{"compound": "tetragonal YIr2Si2", "space_group": "I4/mmm", "method": "WC", "density of states within about 0.2 eV of the Fermi energy [states/eV per atom]": 0.337}
{"compound": "hexagonal Laves phase Be2V", "method": "PW91", "remark": "doubtful: it includes the strain energy of another functional's geometry", "E_f [eV atom⁻¹]": -0.21}
{"compound": "orthorhombic AlB7N8", "space_group": "Cmm2", "system": "-1.5% uniaxial strain along [100]", "method": "MACE-MPA-0+D3(BJ) (machine-learned potential)", "remark": "doubtful: it relaxed to a cell whose proportions differ from the given one's by over 8%", "strain energy per atom [meV per atom]": 3.624, "axial stress under uniaxial loading (tensile positive) [GPa]": -7.468}
{"compound": "rhombohedral Ta5Ti2C6Si", "space_group": "R3m", "method": "DFT-r2SCAN", "atomic volume [Å^3/atom]": 11.7}